| compound | case | method | remark | result |
|---|---|---|---|---|
| gas-phase silylation Ir(cod)Cp + SiH4 → Ir(SiH3)(cod) + CpH | cod: 1,5-cyclooctadiene | PBE0-D3(BJ)//ωB97X-D3(BJ) | not checked against measurements; a lower saddle may exist | 298 K enthalpy of the transition structure for elementary step 2 of 2 on the singlet PES relative to infinitely separated reactants 103.5 kJ/mol |
| exchange reaction NbI5(g) + TiCl4(g) → NbClI4(g) + TiCl3I(g) | - | r²SCAN-D4//ωB97X-D3(BJ) | not checked against measurements | 298 K enthalpy of the transition structure for elementary step 1 of 2 on the singlet PES relative to infinitely separated reactants -5.9 kJ/mol |
| the gas-phase ligand exchange NbI5 + BCl3 → NbClI4 + BCl2I | - | r²SCAN-D4//ωB97X-D3(BJ) | not checked against measurements | 298 K enthalpy of the transition structure for elementary step 1 of 2 on the singlet PES relative to infinitely separated reactants 13.8 kJ/mol |
| the gas-phase abstraction HfF4 + SiCl3 → HfF3 + SiCl3F | - | ωB97M-V//ωB97X-D3(BJ) | this method missed its lab check on activation energies; the saddle lies below the separated products; part of the path wasn't followed, so the barrier may be higher; strong spin-orbit coupling is left out | transition-state enthalpy at 298 K (relative to the separated reactants, doublet path) 9.1 kJ/mol |